MoFe3Co [P1] / PBEsol / magnetic moment per atom 1.6 μ_B/atom